Within r2SCAN meta-GGA, a Ga atom (bonded to 4 O; 3.22 Å from the defect) at interstitial H (charge -1; as H on metal; nearest metals In at 1.8 Å, In at 2.2 Å, In at 2.5 Å, Ga at 3.0 Å and Ga at 3.2 Å) in a-In-Ga-O (cation ratio In:Ga = 1:1) (remark: not checked against measurements; a learned potential made the glass; usually not the lowest form at this charge; without the cell's charged background, about 0.2 eV higher per unit of positive charge; with the core hole its sign may differ) is found to have an initial-state Ga 1s core-level shift (CLS) from the mean Ga binding energy in the defect-free film of -0.12 eV and a Ga 1s binding energy shift without final-state effects, relative to the same atom in the absence of the defect of -0.03 eV.
gaseous WCl4(OH) (name: tetrachloro(hydroxo)tungsten) was studied in binary-encounter-Bethe (BEB) theory on G0W0 levels//ωB97X-D3(BJ) (remark: not checked against measurements), where its peak total electron-impact ionisation cross-section equals 20.4 Å² and its E(σ_max) for electron-impact ionization equals 72 eV.